Simulation summary

We ran r2SCAN+rVV10 on rev-vdW-DF2 geometries on an ordered monolayer of the phosphonic acid C6H6F9O3P (R-PO(OH)2 → RPO3H* + ½ H2, R = 1H,1H,2H,2H-perfluorohexyl) on bare Cu(100) substrate (surface density 2.25 molecules per nm², 1 in each cell) (remark: this kind of calculation missed its lab check; such changes were mostly too negative) and found that its ΔΦ is -0.77 eV.